Calculated properties

r2SCAN meta-GGA gives LiZnSb (F-43m, no. 216) an electron effective mass of 0.29 m_e.
phonons alone in PBEsol, at 300 K predicts that ZrSnTe (P4/nmm) has an electron MFP at room temperature of 15.2 nm.
r2SCAN meta-GGA predicts that BaNi2Ge (R-3m, no. 166) has an intrinsic resistivity at 300 K of 19.6 micro-ohm cm.
r2SCAN+rVV10 predicts that TlAuTe (P6_3/mmc, no. 194) has a cell volume per atom of 29.2 A^3/atom.
HSE06 hybrid DFT predicts that SrMgF4 (Cmc2_1, no. 36) has a calculated bandgap of 9.12 eV.
HSE06+D3 gives Sn(NH2)F (P2_1/m, no. 11) a calculated bandgap of 2.50 eV.
r2SCAN, harmonic gives antiperovskite La3SnC a r2SCAN frequency of the lowest optical mode at Γ (negative values denote imaginary frequencies) of 77 cm⁻¹, a highest optical phonon frequency at the Gamma point calculated with r2SCAN without LO/TO splitting of 218 cm⁻¹, a r2SCAN frequency of the softest cell-doubling mode (imaginary shown as negative) of 24 cm⁻¹, a max. imag. phonon freq. (r2SCAN, listed as negative, 0 if none) of 0 cm⁻¹, a highest frequency in the r²SCAN phonon dispersion of 401 cm⁻¹ and a centre of gravity of the r²SCAN vibrational density of states of 126 cm⁻¹.
DD-r2SCANH gives orthorhombic MgSiN2 a DD-r²SCANH direct–fundamental gap difference Eg,dir − Eg of 0.45 eV.